Calculated properties

HfZr4N5 [I4/m]; DFT (r2SCAN); states at Fermi level with spin-orbit coupling 0.32 per eV per atom; cohesive energy with spin-orbit coupling 7.16 eV/atom
TiTaSe [P4/nmm]; r²SCAN+rVV10; states at Fermi level with spin-orbit coupling 0.53 per eV per atom